DFT results

We ran r2SCAN on CaFeLa4 (P21/m, #11) and found that its minimum La–Fe interatomic distance is 2.74 Å and its minimum Ca–La interatomic distance is 3.76 Å.
We ran r2SCAN on Y2RuPd (P4/mmm) and found that its average volume per atom is 20.4 Å^3/atom.
We ran r2SCAN+rVV10 shifted to the HSE06 gap on Br6K3Na2Tl (C2/m, #12) and found that its n_∞ is 1.75, its electronic contribution to the dielectric constant is 3.05, its optical constant n at 589 nm is 1.79, its long-wavelength birefringence is 0.018, its birefringence at a wavelength of 589 nm is 0.020 and its Abbe's number is 27.
When CaNi9Zr2 (R-3m, #166) is calculated with r2SCAN, the average Bader volume per Ca atom is 11.9 Å3, the average Bader volume per Zr atom is 13.8 Å3 and the average Bader volume per Ni atom is 13.5 Å3.
When La3YSc3Se8 (R-3m) is calculated with r2SCAN+rVV10, the ρλ figure of merit along the worst transport axis is 28.4 ×10⁻¹⁶ Ω m².
We ran r2SCAN on BaCoUS3 (Cmcm) and found that its Co NQCC (absolute value) is 56.1 MHz and its highest-frequency Co NQR line is 11.8 MHz.
When C9H3Cl3O3 (P212121, #19) is calculated with r2SCAN+rVV10, the number of electrons in occupied 3p states per Cl atom is 5.1 and the centroid of the occupied Cl 3p PDOS (E_VBM = 0) is -1.74 eV.
When NiSc2Sn6 (Cmmm, #65) is calculated with r2SCAN, the Ni NQCC (absolute value) is 6.03 MHz and the highest-frequency Ni NQR line is 3.04 MHz.
When AuO6PdPt2 (Cmmm, #65) is calculated with r2SCAN, the formation energy from the elements is -0.47 eV per atom.
When Au2SiBi (R-3m) is calculated with r2SCAN, the Au 5d PDOS at E_F (states/eV/Au atom) is 0.10, the Si 3p PDOS at E_F (states/eV/Si atom) is 0.55, the Bi 6s PDOS at E_F (states/eV/Bi atom) is 0.015 and the Bi 6p PDOS at E_F (states/eV/Bi atom) is 0.51.
When Ca4HfN4 (P-1, #2) is calculated with HSE06, the calculated energy gap is 2.15 eV.
We ran r2SCAN+rVV10 on BaGaPdSr (R3m, #160) and found that its normalized volume derivative of the magnetic moment, (V/M)(dM/dV) is -3.93 and its bulk modulus B is 17.2 GPa.
When In3Na3S8Sn (R-3m, #166) is calculated with r2SCAN, the average net Bader charge per Na atom is 0.87 e, the average net Bader charge per In atom is 1.47 e, the average net Bader charge per Sn atom is 1.70 e and the average net Bader charge per S atom is -1.09 e.
When Au4BiLa2Sn (P-3m1, #164) is calculated with r2SCAN, the number of electrons in occupied 6p states per Bi atom is 3.6 and the occupied Bi 6p band center relative to the Fermi level is -2.74 eV.
When Ni5O8 (Imm2, #44) is calculated with r2SCAN+U, the m_e* is 3.30 m0.
We ran r2SCAN shifted to the HSE06 gap on Zr(C2O4)(OH)2 (C2/c, #15) and found that its n_∞ is 1.75, its electronic contribution to the dielectric constant is 3.07, its optical constant n at 589 nm is 1.78, its long-wavelength birefringence is 0.213, its birefringence at a wavelength of 589 nm is 0.229 and its Abbe's number is 43.
We ran r2SCAN+U shifted to the HSE06 gap on Li5Ni5O12Sn2 (C2, #5) and found that its n_∞ is 2.14, its electronic contribution to the dielectric constant is 4.56, its optical constant n at 589 nm is 2.47, its long-wavelength birefringence is 0.276, its birefringence at a wavelength of 589 nm is 0.714 and its absorption threshold for vertical transitions at α = 1 μm⁻¹ is 2.04 eV.
We ran r2SCAN on In3RuY4 (P4/mmm, #123) and found that its minimum Y–Ru interatomic distance is 2.98 Å and its minimum Y–In interatomic distance is 3.24 Å.
We ran r2SCAN on AgAl2Au2 (P4/mbm, #127) and found that its real part of the dielectric constant at a wavelength of 633 nm is -26 and its ε_2 at 633 nm is 22.
We ran r2SCAN on Ba4Pt2Ag5 (P2/m) and found that its imaginary part of the interband dielectric function at 3 eV is 7.5 and its imaginary part of the interband dielectric function at 5 eV is 4.4.
When RbCrP2Se4S3 (C2) is calculated with r2SCAN+rVV10 shifted to the HSE06 gap, the RI (λ = 589 nm, ⊥ ab plane) is 2.53, the b-axis refractive index at 589 nm is 2.65 and the n_a(589 nm) is 2.79.
When C5H11IN2OS (P-1, #2) is calculated with r2SCAN+rVV10, the number of electrons in occupied 2p states per N atom is 3.5, the centroid of the occupied N 2p PDOS (E_VBM = 0) is -6.16 eV, the number of electrons in occupied 3p states per S atom is 3.7, the centroid of the occupied S 3p PDOS (E_VBM = 0) is -3.88 eV, the number of electrons in occupied 5p states per I atom is 5.6 and the centroid of the occupied I 5p PDOS (E_VBM = 0) is -0.55 eV.
When B3TiW (Cmcm, #63) is calculated with r2SCAN, the number of electrons in occupied 3d states per Ti atom is 2.9, the occupied Ti 3d band center relative to the Fermi level is -3.45 eV, the number of electrons in occupied 5d states per W atom is 4.9, the occupied W 5d band center relative to the Fermi level is -4.27 eV, the number of electrons in occupied 2p states per B atom is 2.6 and the occupied B 2p band center relative to the Fermi level is -5.70 eV.
When Au3CaMg2 (P4/mmm, #123) is calculated with r2SCAN, the average volume per atom is 19.4 Å^3/atom.